Computed values

Q: What does PBEsol + Boltzmann transport give for carbon adsorption system on fcc rhodium (100) with one adsorbed atom per cell (116 Å² surface cell) (remark: the same calculation in r2SCAN missed its lab check)?
A: The diffusivity of surface scattering, 1 - p (0 if perfectly specular) is 0.520, the slope of film resistivity versus inverse thickness per surface, thick-film limit is 3.49 μΩ cm nm, the σ_diff per defect is 16.1 Å² and the rise in ρd above the clean-surface value, normalised to one defect per nm² is 1.08 μΩ cm nm.

Task: estimate the PBEsol ΔSCF on r²SCAN+rVV10 geometries result for a Si atom (in C3H9Si; bonded to 3 C, and to O of the surface) of the adsorbed product of the step O-H* + SiMe3(NMe2) → O-SiMe3* + HNMe2 on hydroxylated wurtzite ZnO(0001), with 5.6 bridging OH per nm² (coverage 0.92 per nm²) (remark: not checked against measurements; the slab has an unscreened polarization field; the product may have lower forms).
Answer: Si 2p3/2 core-level shift relative to Si bonded to N and 3 C in gas-phase SiMe3(NMe2) -1.76 eV

Task: estimate the DFT-r2SCAN result for N on O's site in amorphous In-Ga-Zn oxide (In:Ga:Zn = 3:1:2) (charge 0, with N bonded to Ga at 1.90 Å, Zn at 2.05 Å, In at 2.10 Å, In at 2.20 Å) (remark: a learned potential made the glass).
Answer: Bader charge q_Bader of that N -1.25 e

Task: estimate the DFT-PBEsol result for zinc blende GaN doped with Hf on 6.25% of cation sites, charge-compensated by cation vacancies on 2.08% of cation sites (stress-free, one quasi-random Ga44Hf3N48 cell) (remark: not checked against measurements).
Answer: a-axis length 4.527 Å

Q: What does RPBE give for S segregated at the Σ5 (310)[001] symmetric tilt grain boundary in fcc Cu (one solute atom per 0.81 nm²) (remark: only its sign in r2SCAN was checked against measurements)?
A: The Δ(2γ_int) per solute atom in the Rice-Wang model, solute in the as-cleaved position (negative = embrittling) is -1.52 eV.

Task: estimate the rev-vdW-DF2 result for the Ni₂Si(101) surface [Pnma] (outer planes as cut: Ni/Ni/Ni/Si at depths of 0.0/0.1/0.4/0.7 Å, axes: 5.0 × 3.7 × 7.0 Å) (remark: not checked against measurements).
Answer: workfunction 4.72 eV
Measurements on Ni2Si (Pnma) find a work function of 4.94 eV.

Task: estimate the HSE06-D3(BJ) on r²SCAN+rVV10 geometries result for a bilayer of H-MoSTe (S-Mo-Te from the bottom) on WSe2 midway between AbA BcB and AbA CaC stacking (sites lettered from the bottom, anions in capitals, strained to a common lattice) (remark: not checked against measurements; sensitive to the layer spacing, which this method didn't relax).
Answer: stacking energy relative to AbA BcB 37.08 meV per unit cell

Q: What does optB88-vdW//rev-vdW-DF2 give for the reaction Al(CH3)F* → Al(CH3)* + F* on Al-terminated Al3Ta(110) (remark: the same calculation in rev-vdW-DF2 missed its lab check; the top lies below the separated reactants or products)?
A: The transition-state energy relative to the adsorbed reactant is 0.58 eV.

Q: What does ωB97M-V//ωB97X-D3(BJ) give for the gas-phase dissociation Ru(allyl)2(CO)2⁻ (rearranged) → Ru(allyl)2(CO)⁻ + CO (remark: not checked against measurements)?
A: The 0 K dissociation energy is 0.93 eV.

Q: What does ωB97M-V//r²SCAN+rVV10 give for CF₂ adsorbate on a clean MgO(100) substrate (coverage 0.71 per nm², reacted: split into CO (with O from the surface, on Mg) and 2 × F (on Mg), 2 C-F bonds opened) (remark: not checked against measurements; other products may be lower)?
A: The reactive adsorption energy E_ads vs. gas-phase adsorbate (more negative = stronger binding) is -3.80 eV.

Q: What does PBE0-D3(BJ)//ωB97X-D3(BJ) give for the gas-phase dissociation SnHCl3 → SnCl3 + H (remark: not checked against measurements)?
A: The bond dissociation energy D_0 is 2.79 eV.

Q: What does r²SCAN on r²SCAN+rVV10 geometries give for a Si atom (in C2H9N2Si; bonded to H and 2 N, and to N of the surface) of the adsorbed product of the step N-SiH(NMe2)2* + NH3 → N-SiH(NH2)(NMe2)* + HNMe2 (earlier: SiH(NMe2)3 binds at N-H and loses NMe2 as HNMe2) on (0001) face of beta-Si₃N₄ bearing 6.0 NH₂ and 6.0 NH species per square nanometre (coverage 0.67 per nm²) (remark: the product may have lower forms)?
A: The Bader atomic charge q(Si) in the electronic ground state is 2.99 e, the Bader charge of Si with the core hole (hole charge included) is 2.79 e and the ΔN_Bader of the adsorbate (core-hole state minus ground state, overestimates charge transfer) is 0.31.